KHO (P2_1/c, No. 14) was studied in MACE-MPA-0+D3(BJ) (machine-learned potential), where its formation energy from the elements equals -1.6 eV/atom. As measured, KHO (P21/m) has a formation enthalpy of -424.7 kJ/mol (298 K). Within r2SCAN+rVV10, a neutral Ta-on-Mn antisite (Ta_Mn) (6-fold site) in TaInMn2O6 (R3, No. 146) (40-atom simulation cell, with respect to the elemental phases) is found to have an E_form of 1.9 eV.